Computed values

| crystal | system | method | remark | ¹¹⁵In C_Q [MHz] | η_Q |
|---|---|---|---|---|---|
| low-density amorphous InGaZnO₄ (5.24 g/cm³) | In atom (with a share of the trapped electrons; neighbours O at 2.05, 2.10, 2.15 and 2.22 Å; nearest metal In at 2.81 Å; 5.82 Å from the defect) at an O vacancy holding one H (charge -1; as H on metal; the missing O was bonded to 2 Ga and 1 Zn; nearest metals Ga at 1.8 Å, Zn at 2.0 Å, Ga at 2.8 Å, Zn at 3.1 Å and Zn at 3.6 Å) | r²SCAN | such values missed their lab check, which had only other elements; a learned potential made the glass; it may ionize in a larger cell; metals trap two of the electrons, and in HSE06 such forms are almost never as stable as charge +1; the sign means little, as η is near 1 | -187 | 0.97 |